We ran DFT (r2SCAN) on monoclinic Ta2MoCB2 in Pm, monoclinic and found that its volume is 12 Å³ per atom.
When orthorhombic Au2CdSiSe2Te2 in Fmm2, orthorhombic is calculated with DFT (LDA), the volume is 27 Å³ per atom.